formula; symmetry; case; method; wavenumber of the lowest-lying optical phonon at the Brillouin zone centre (negative if imaginary) [cm-1]
Ba3La4S9; R3, No. 146; -; SevenNet-l3i5 (machine-learned potential); 48.76
CaMnF6; R-3, No. 148; -3% uniaxial deformation along [0001]; HSE; 50.51